IrAl (space group #221), free-standing 4.02 nm thick (110) film, thickness 19 ML, temperature 300 K, current direction [1-10] | RPBE on rescaled r2SCAN geometries (remark: not checked against measurements) | ballistic-limit G/W (chemical potential shift Δμ = -0.2 eV): 13.8 G₀/nm | ballistic-limit G/W (chemical potential shift Δμ = -0.1 eV): 14.0 G₀/nm | ballistic-limit G/W (chemical potential shift Δμ = +0.1 eV): 15.2 G₀/nm | ballistic-limit G/W (chemical potential shift Δμ = +0.2 eV): 18.9 G₀/nm
Ga₂O₃ (gallia) (space group #12), β-Ga₂O₃ prototype, setting b < c < a, β = 104°, tensile axis ∥ [10-1], other σ_ij = 0 | RPBE (remark: past the first instability in r2SCAN) | true tensile stress σ at ε = 10%: 4.19 GPa
F-43m 3C-SiC with 1.56% Sn occupancy of the C site (7.6×10²⁰ cm⁻³), periodically repeated neutral dopants, lattice constants fixed at the undoped r2SCAN values, no SOC | DFT (r2SCAN) (remark: not checked against measurements) | energy of the lowest VBM-derived level in the doped crystal relative to the undoped VBM: -0.135 eV | VBM spectral weight (lowest split component): 83 % | ΔE on doping of the 2nd-lowest split VBM level: 1.027 eV | spectral weight in the next-to-lowest level arising from valence band edge splitting: 14 %
Si(100)-(2×1) with one OH and one H coadsorbed on each dimer in a non-alternating arrangement along the row, O atom (in a molecule with no bond to the surface; bonded to H and C; donating an H bond to O) of intact adsorbed acetic acid, adsorbed at a surface density of 0.85 × 10¹⁴ per cm² | r2SCAN ΔSCF on r2SCAN+rVV10 geometries (remark: at best metastable, as a reacted form is lower) | O 1s core-electron binding energy (CEBE) from the adsorbate-free substrate's vacuum level on a scale anchored to one measured line: 538.09 eV
ZrCp(NMe2)3 adsorbed on bare anatase TiO2(101), coverage 0.52 × 10¹⁴ cm⁻², molecular state | r2SCAN+rVV10 | net Bader charge of the adsorbate: 0.47 e | VL shift upon adsorption: -0.63 eV
the reaction Ni(tmeda)Cl2* → Ni(CH3N(CH3)CH2CHN(CH3)CH3)Cl2* + H* on Al/Ni-terminated NiAl(110), tmeda: tetramethylethylenediamine | harmonic transition-state theory on RPBE//rev-vdW-DF2 (remark: may be bound too weakly, as this method favours another spin) | log10 k_fwd (s⁻¹) at 200 °C: -12.5 | log10 k_fwd (s⁻¹) at 300 °C: -8.0 | log10 k_fwd (s⁻¹) at 400 °C: -4.8 | log₁₀(k_−1/s⁻¹), reverse step, per site with θ = 1 for each reacting adsorbate, T = 300 °C: -6.8 | log10 of the fraction of gas-phase collisions with the surface that lead to reaction at 300 °C: -24.4
Mo₂N (dimolybdenum nitride) (space group #141), vacancy-mediated Al diffusion, substituting for Mo, as a complex with a vacant Mo site | DFT (r2SCAN) | Bader charge of Al in the lowest-energy configuration: 1.94 e | μ(Al) in the lowest-energy state: 0.0 μ_B | ΔV_rel (ground state): -2.6 Å³ | shortest Al–N interatomic distance in the most stable configuration: 1.90 Å
MgCl2(10-14), reaction Mg* + 2 Cl* + NMe3(g) → Mg vacancy + MgCl2(NMe3)(g) at a top Mg atom (originally bonded to 5 Cl), 1.56 nm² cell | RPBE//r2SCAN+rVV10 (remark: not checked against measurements) | overall reaction energy, normalised to the number of atoms removed: 1.01 eV